We ran GGA-PBEsol on neutral Iᵢ in rhombohedral potassium dichloroiodate(I) (space group R3̄m, No. 166) (28-atom cell, from the pure elements) and found that its defect formation energy is 0.52 eV.
We ran PET-OMat-S (machine-learned potential) on neutral As_In (next to 3 As and 1 P) in hexagonal In₃P₂As (space group P6₃mc, No. 186) (36-atom cell, from the pure elements) and found that its defect formation energy is 1.44 eV.
We ran HSE on neutral Al_Y in trigonal Y-Rh-Al-Sn compound Y₃RhAl₃Sn₂ (space group P31m, No. 157) (27-atom cell, from the pure elements) (remark: doubtful: it includes the strain energy of another functional's geometry) and found that its defect formation energy is 2.53 eV.
We ran HSE on neutral V_P (next to 2 Al and 2 Ga) in monoclinic GaAl₂P₂As (space group Cm, No. 8) (36-atom cell, from the pure elements) (remark: doubtful: it includes the strain energy of another functional's geometry) and found that its defect formation energy is 4.27 eV.
When a neutral Rb vacancy in RbMg4Sb3 (space group R-3m) (32-atom cell, from the pure elements) is calculated with PET-OMat-S (machine-learned potential), the defect formation energy is 1.97 eV.
We ran GGA-PBEsol on neutral Hᵢ in rhombohedral lithium iron oxide LiFeO₃ (space group R3̄, No. 148) (40-atom cell, from the pure elements) (remark: doubtful) and found that its defect formation energy is -1.23 eV.
When neutral Rh_In in tetragonal Rh-Pd-In compound RhPd₂In₄ (space group I4/mmm, No. 139) (28-atom cell, from the pure elements) is calculated with PET-OMat-S (machine-learned potential), the defect formation energy is 0.56 eV.
We ran r²SCAN on neutral V_O (next to 1 Al and 3 Ga) in rhombohedral magnesium gallium aluminum oxide Mg₂Ga₃AlO₈ (space group R3m, No. 160) (28-atom cell, from the pure elements) and found that its defect formation energy is 6.26 eV.